Simulation summary

| compound | space group | case | functional | remark | result |
|---|---|---|---|---|---|
| TaGaOCl4 | - | ultrathin sheet | HISS | - | VBM depth below vacuum 8.1 eV |
| LuPtAs | P63/mmc | Ni substituting for Pt, 1 in 12 | DFT (r2SCAN) | - | unit cell dimension a 4.213 Å; c lattice constant 14.94 Å; ⟨d_NN⟩ (dopant site, 3-fold coordination) 2.325 Å; ΔV/V (per-atom volumes) -0.905 % |
| strontium gold germanide SrAu2Ge2 | Cmme, #67 | point defect As_Ge (4-fold site), substitution level 1/12 | HSEsol | - | density of electronic states g(E) within roughly 0.4 eV on either side of the Fermi level 0.338 states/eV per atom |
| In4GaPSb4 | Cm | (010) surface, 8.9 Å film | hybrid DFT (HSE06) | - | electron affinity χ 3.6 eV |
| Na2TiTeO6 | R-3, #148 | neutral point defect Te_Ti, 40-atom simulation cell, with respect to the elemental phases | DFT-PBEsol | - | ΔE_f 7.4 eV |
| indium selenide In3Se4 | R-3m, #166 | point defect Cu_In (6-fold site), substitution level 1/12 | DFT (r2SCAN) | doubtful | density of electronic states g(E) within roughly 0.4 eV on either side of the Fermi level 0.131 states/eV per atom |
| MgZn3Se3Te | R3m | (11-20) surface, 10.3 Å film | HISS+SOC | - | VBM depth below vacuum 6.1 eV |
| Hf2CoSi2 | C2/m | (010) surface, 3.8 Å film | EV93 | - | work function 4.0 eV |
| L12 FePd3 | - | point defect Zn_Pd, substitution level 1/24 | DFT (r2SCAN) | - | substitution energy -0.6 eV |
| CdGaNO (110) surface | Pca21, #29 | film thickness 8.9 Å | LAK | doubtful: it includes the strain energy of another functional's geometry | surface energy σ 1.6 J/m² |
| magnesium yttrium platinum silicide Mg3Y3PtSi2 | P-62m, #189 | - | DFT-PBEsol | - | density of electronic states g(E) within roughly 0.4 eV on either side of the Fermi level 0.407 states/eV per atom |
| zirconium tantalum tungsten carbide Zr2Ta2WC5 | Cm, #8 | point defect Ti_Zr (site 2 of 2), substitution level 1/6 | DFT (r2SCAN) | - | density of electronic states g(E) within roughly 0.4 eV on either side of the Fermi level 0.289 states/eV per atom |
| lithium scandium rhodium antimonide LiScRhSb | F-43m, #216 | neutral point defect V_Sb, 64-atom host supercell | r²SCAN+D3(BJ) | doubtful: the moment doesn't fit the electron count, so bands are partly filled on this k-mesh | total spin moment per cell 3.25 Bohr magnetons; largest single-site spin moment (m_max) 0.129 Bohr magnetons |
| magnesium cadmium nitride Mg2CdN2 | I4/mmm, #139 | (110) surface, film thickness 6.6 Å | r²SCAN+rVV10 | - | VBM depth below vacuum 4.4 eV |
| Rh-Cu compound Rh3Cu | P-6m2, #187 | (11-20) surface, film thickness 4.0 Å | PET-MAD-S 1.6 (machine-learned potential) | - | surface energy σ 2.3 J/m² |
| Pd2AgSe4 | I41/amd | In substituting for Ag, 1 in 4 | DFT-PBEsol | - | unit cell dimension a 7.589 Å; c lattice constant 10.64 Å; ⟨d_NN⟩ (dopant site, 4-fold coordination) 2.641 Å; ΔV/V (per-atom volumes) 1.640 % |
| hafnium titanium nitride HfTiN | P3m1, #156 | (11-20) surface, film thickness 9.3 Å | HSEsol | - | calculated band gap 0.0 eV |
| MnCu4In | P63mc | neutral Cu-on-Mn antisite, 36-atom cell, from the pure elements | hybrid DFT (HSE06) | doubtful: it includes the strain energy of another functional's geometry | ΔE_f 0.7 eV |
| yttrium scandium telluride YSc2Te4 | C2/m, #12 | (001) surface, film thickness 6.4 Å | hybrid DFT (HSE06) | - | density of electronic states g(E) within roughly 0.2 eV on either side of the Fermi level 0.397 states/eV per atom |
| Ag-Cu-Ni compound Ag4Cu2Ni3 | Cm, #8 | - | DFT-PBEsol | - | density of electronic states g(E) within roughly 0.4 eV on either side of the Fermi level 0.898 states/eV per atom; spin polarisation in the vicinity of the Fermi level -15.16 %; largest single-site spin moment (m_max) 0.235 Bohr magnetons; mixing energy relative to Ag4Cu5 and Ag4Ni5 in the C2/m structure 11.18 meV atom⁻¹ |
| ScRu2Ge2 | I4/mmm | - | vdW-DF-cx | - | density of electronic states g(E) within roughly 0.4 eV on either side of the Fermi level 0.591 states/eV per atom; shear modulus (VRH average) 40.32 GPa; Hill Young's modulus E_H 111.2 GPa; elastic tensor component C11 195.7 GPa; elastic tensor component C12 124.5 GPa; elastic tensor component C13 132.1 GPa |
| gallium telluride Ga2Te5 | I4/m, #87 | point defect Cr_Ga, substitution level 1/8 | vdW-DF2 | - | total spin moment per cell 3 Bohr magnetons; largest single-site spin moment (m_max) 2.997 Bohr magnetons |
| ordered Ga0.875Al0.125Te0.375Se0.625 | P3m1, #156 | point defect Br_Se (site 2 of 5), substitution level 1/15 | r²SCAN+D3(BJ) | - | calculated E_gap (HOMO-LUMO) 0.000 eV |
| Co-Au-Cu-Sn compound CoAu2CuSn4 | P3m1, #156 | - | DFT (r2SCAN) | - | volume per atom 20 Å³/atom |